First-principles data

[r2SCAN meta-GGA] Co13Ni16 in #217: largest local moment = 2.03 Bohr magnetons, magnetic polarization J = 1.31 T, unsigned degree of spin polarisation at EF = 69 %, energy advantage of parallel spin alignment over the best alternative arrangement = 36 meV per magnetic atom
[r2SCAN meta-GGA] Mn3CoB4 in Pm: largest local moment = 2.28 Bohr magnetons, magnetic polarization J = 1.20 T, unsigned degree of spin polarisation at EF = 31 %, energy advantage of parallel spin alignment over the best alternative arrangement = 52 meV per magnetic atom
[vdW-DF3-opt2] Sr4N2Cl5 in #71: largest local moment = 0.16 Bohr magnetons, magnetic polarization J = 0.00 T, energy advantage of parallel spin alignment over the best alternative arrangement = -12 meV per magnetic atom
[r2SCAN+U] CaV3O8 in #2: largest local moment = 0.66 Bohr magnetons, magnetic polarization J = 0.00 T
[r2SCAN meta-GGA] V2Mn3Ga in #65: largest local moment = 3.16 Bohr magnetons, magnetic polarization J = 0.59 T, unsigned degree of spin polarisation at EF = 39 %
[r2SCAN+U] HfVBr6 in #146 (remark: the magnetic order is undecided): largest local moment = 2.58 Bohr magnetons, magnetic polarization J = 0.14 T, energy advantage of parallel spin alignment over the best alternative arrangement = 0.0 meV per magnetic atom
[r2SCAN+U] orthorhombic Ni3(AsO4)2 (remark: the magnetic order is undecided): largest local moment = 1.71 Bohr magnetons, magnetic polarization J = 0.17 T, energy advantage of parallel spin alignment over the best alternative arrangement = -4 meV per magnetic atom
[r2SCAN meta-GGA] Ni7Be in Fm-3m: largest local moment = 0.78 Bohr magnetons, magnetic polarization J = 0.60 T, unsigned degree of spin polarisation at EF = 63 %, energy advantage of parallel spin alignment over the best alternative arrangement = 45 meV per magnetic atom
[r2SCAN+U] Na3Co3MnO8 in #166: largest local moment = 2.66 Bohr magnetons, magnetic polarization J = 0.00 T, energy advantage of parallel spin alignment over the best alternative arrangement = -2 meV per magnetic atom
[r2SCAN meta-GGA] ZrMn6GaSn5 in P-6m2: largest local moment = 3.52 Bohr magnetons, magnetic polarization J = 0.00 T, unsigned degree of spin polarisation at EF = 0.00 %, energy advantage of parallel spin alignment over the best alternative arrangement = -11 meV per magnetic atom
[r2SCAN+rVV10] Y3N2 in #166 (remark: the magnetic order is undecided): largest local moment = 0.10 Bohr magnetons, magnetic polarization J = 0.02 T, energy advantage of parallel spin alignment over the best alternative arrangement = 2 meV per magnetic atom
[r2SCAN+U] Li2CaUF8 in #82 (remark: the magnetic order is undecided): largest local moment = 1.70 Bohr magnetons, magnetic polarization J = 0.16 T, energy advantage of parallel spin alignment over the best alternative arrangement = 0.0 meV per magnetic atom